- Zr₂TiN₂ in R-3m: DFT-r2SCAN density 6.40 g cm⁻³, signed distance to the hull of all other phases (positive above) 124 meV/atom, cohesive energy 6.65 eV per atom, total density of states (TDOS) at E_F 0.49 per eV per atom
- D024 DyAl₃: DFT-r2SCAN density 5.30 g cm⁻³, signed distance to the hull of all other phases (positive above) 6 meV/atom, total density of states (TDOS) at E_F 0.23 per eV per atom [experimental value: DyAl3 (phase not stated): density = 5.267 g/cm³ (X-ray density)]
- In₄Te₃ in Pnnm: r2SCAN+rVV10 density 6.22 g cm⁻³, signed distance to the hull of all other phases (positive above) -1 meV/atom, cohesive energy 2.96 eV per atom
- FeB-type LaSi, ISPIN = 1: DFT-r2SCAN density 5.36 g cm⁻³, cohesive energy 5.09 eV per atom, total density of states (TDOS) at E_F 0.814 per eV per atom [experimental value: LaSi (orthorhombic, Pnma): density = 5.386 g/cm³ (X-ray density)]
- Hf₃VMn₈ in P3m1: DFT-r2SCAN density 9.20 g cm⁻³, signed distance to the hull of all other phases (positive above) 49 meV/atom, cohesive energy 4.27 eV per atom, total density of states (TDOS) at E_F 0.47 per eV per atom
- Ag₂MgSiSe₃S in P1: DFT-r2SCAN density 4.61 g cm⁻³, cohesive energy 3.49 eV per atom
- double perovskite La₂MnTiO₆: r2SCAN+U density 6.19 g cm⁻³, signed distance to the hull of all other phases (positive above) -24 meV/atom
- DyPtAl in Pnma: DFT-r2SCAN density 10.94 g cm⁻³, signed distance to the hull of all other phases (positive above) -71 meV/atom, total density of states (TDOS) at E_F 0.44 per eV per atom
- TbVO3 in Pnma: r2SCAN+U density 7.55 g cm⁻³, signed distance to the hull of all other phases (positive above) -66 meV/atom
- NiGeO₃ in R-3: r2SCAN+U density 6.18 g cm⁻³, signed distance to the hull of all other phases (positive above) 25 meV/atom
- CrVO₃ in R3c: r2SCAN+U density 5.05 g cm⁻³, signed distance to the hull of all other phases (positive above) 8 meV/atom
- TlTeSe₂ in P-1: r2SCAN+rVV10 density 6.66 g cm⁻³, signed distance to the hull of all other phases (positive above) 41 meV/atom, cohesive energy 2.71 eV per atom, total density of states (TDOS) at E_F 0.15 per eV per atom
- Zr₂AlN MAX phase: DFT-r2SCAN density 5.65 g cm⁻³, signed distance to the hull of all other phases (positive above) 57 meV/atom, cohesive energy 6.14 eV per atom, total density of states (TDOS) at E_F 0.37 per eV per atom
- AlSiCN in Pmc2₁: DFT-r2SCAN density 3.24 g cm⁻³, signed distance to the hull of all other phases (positive above) 122 meV/atom, cohesive energy 6.01 eV per atom
- BaLa₂MnS₅ in I4/mcm: DFT-r2SCAN density 4.71 g cm⁻³, signed distance to the hull of all other phases (positive above) -16 meV/atom, cohesive energy 5.32 eV per atom
- Pt₅InAs in P4/mmm: r2SCAN+rVV10 density 17.04 g cm⁻³, signed distance to the hull of all other phases (positive above) -7 meV/atom, cohesive energy 5.59 eV per atom, total density of states (TDOS) at E_F 0.13 per eV per atom
- HfMoSi in Pnma: DFT-r2SCAN density 10.19 g cm⁻³, signed distance to the hull of all other phases (positive above) -64 meV/atom, cohesive energy 6.32 eV per atom, total density of states (TDOS) at E_F 0.38 per eV per atom
- AgCdGaTe₃ in I-42d: r2SCAN+rVV10 density 5.90 g cm⁻³, signed distance to the hull of all other phases (positive above) 10 meV/atom, cohesive energy 2.87 eV per atom
- BaMnGeS₄ in Fdd2: r2SCAN+rVV10 density 3.63 g cm⁻³, signed distance to the hull of all other phases (positive above) -8 meV/atom, cohesive energy 4.44 eV per atom
- As2Se3 in R-3m: vdW-DF-cx density 5.70 g cm⁻³ [experimental value: As2Se3 (amorphous, glass): density = 4.64 g/cm³]
- Ni₅GeO₄(BO₃)₂ in Pmc2₁: r2SCAN+U density 5.44 g cm⁻³, signed distance to the hull of all other phases (positive above) 48 meV/atom
- V₃Cr₂Ga in P-3m1: DFT-PBEsol density 7.26 g cm⁻³, signed distance to the hull of all other phases (positive above) 12 meV/atom, total density of states (TDOS) at E_F 0.36 per eV per atom
- K₂GeTe₄ in P2₁/c: r2SCAN+rVV10 density 4.28 g cm⁻³, signed distance to the hull of all other phases (positive above) 5 meV/atom, cohesive energy 2.93 eV per atom [experimental value: K2GeTe4 (monoclinic): density = 4.23 g/cm³ (directly measured)]
- Rb₂ZrTe₃ in P2₁/c: r2SCAN+rVV10 density 4.70 g cm⁻³, signed distance to the hull of all other phases (positive above) -30 meV/atom, cohesive energy 3.75 eV per atom